Simulation summary

SrCaZnN2 (I4mm) by HSE06 with spin–orbit coupling => n_i(900 K) 5.9e+15 per cm³
half-Heusler ZrNiGe (F-43m), holes by HSE06 with spin–orbit coupling => thermopower S with 1e+18 carriers/cm³ at 900 K 43 μV/K, thermopower S with 1e+19 carriers/cm³ at 900 K 479 μV/K, thermopower S with 1e+20 carriers/cm³ at 900 K 334 μV/K, thermopower S with 1e+21 carriers/cm³ at 900 K 152 μV/K
CuMgMn3O8 (Cm) by r2SCAN+U and HSE06 => static dielectric constant 11.9
Sr7CaRh2O12 (R32) by r²SCAN => minimum rhodium–oxygen bond distance d_min 2.04 Å, minimum calcium–oxygen bond distance d_min 2.35 Å, minimum strontium–oxygen bond distance d_min 2.43 Å
BiAuO3 (Pbcm) by r²SCAN => highest polar LO phonon frequency 660 cm^-1
Ho2HfS5 (Pnma), at 600 K by r²SCAN => κ_L along a 1.4 W/m-K, lattice thermal conductivity along the b axis 1.8 W/m-K, κ_ph ∥ c 1.8 W/m-K
CsAu3Se2 (P-3m1), electrons as charge carriers by HSE06 with spin–orbit coupling => (PF/τ)_max (300 K) 13 ×10¹⁰ W/(m K² s), (PF/τ)_max (600 K) 41 ×10¹⁰ W/(m K² s), (PF/τ)_max (900 K) 68 ×10¹⁰ W/(m K² s)
NbFeRuAl (F-43m) by r²SCAN => pressure shift rate of the highest-frequency vibrational mode 2.4 cm-1/GPa, γ_i of the highest-frequency mode 1.71, minimum mode Grüneisen parameter for frequencies at or above 50 cm-1 1.65, bulk modulus 235 GPa
hexagonal GaTe (P63/mmc), at 600 K by r2SCAN+rVV10 => κ_L along a 7.8 W/m-K, lattice thermal conductivity along the b axis 7.8 W/m-K, κ_ph ∥ c 0.83 W/m-K
orthorhombic ZnGeN2 by r²SCAN => thermal pressure coefficient along the a axis at 300 K 2.5 MPa/K, b-axis thermal pressure coefficient at 300 K 2.8 MPa/K, temperature derivative of thermal pressure in the c direction at 300 K 2.5 MPa/K
DyPdSb (P63mc), electrons as charge carriers by r2SCAN with spin–orbit coupling (remark: The undoped crystal's own electrons and holes change the coefficient by 10 μV/K or more up to 10²¹ per cm³ at 300 K, up to 10²¹ at 600 K and up to 10²¹ at 900 K, and the second set's often at heavier doping and lower temperature too. Those values hang on the overlap, and on giving electrons and holes the same relaxation time. In the DFT code and without spin-orbit coupling, HSE06 gives these bands no gap) => thermopower S with 1e+18 carriers/cm³ at 600 K -10 μV/K, thermopower S with 1e+19 carriers/cm³ at 600 K -11 μV/K, thermopower S with 1e+20 carriers/cm³ at 600 K -26 μV/K, thermopower S with 1e+21 carriers/cm³ at 600 K -70 μV/K
Ag2Se (Pnma) by r2SCAN with spin–orbit coupling (remark: The undoped crystal's own electrons and holes change the coefficient by 10 μV/K or more up to 10¹⁹ per cm³ at 300 K, up to 10²⁰ at 600 K and up to 10²⁰ at 900 K, and the second set's often at heavier doping and lower temperature too. Those values hang on the gap, and on giving electrons and holes the same relaxation time. r2SCAN usually makes a gap too narrow. HSE06 gives these bands a gap of 0.28 eV) => σ/τ (undoped, 300 K) 1.0 ×10¹⁸ per Ω m s, σ/τ (undoped, 600 K) 4.6 ×10¹⁸ per Ω m s, σ/τ (undoped, 900 K) 9.2 ×10¹⁸ per Ω m s